GeCl₂ adsorbed on silanol-terminated α-cristobalite SiO₂(101), 4.9 single (non-geminal) silanols per nm² (non-dissociative adsorption, θ = 0.61 nm⁻²) was studied in r²SCAN+rVV10, where its minimum Ge-O distance between adsorbate Ge and surface O equals 2.15 angstrom, its closest H···Cl hydrogen-bonding contact, surface O-H as donor equals 2.23 angstrom and its largest-magnitude change in Ge-Cl bond length on adsorption (signed) equals 0.081 angstrom.